CH3I on Mo(111) was studied in rev-vdW-DF2, where its shortest adsorbate-to-substrate I–Mo bond distance equals 2.89 Å, its intra-adsorbate C–H bond length equals 1.09 Å and its intra-adsorbate C–I bond length equals 2.28 Å.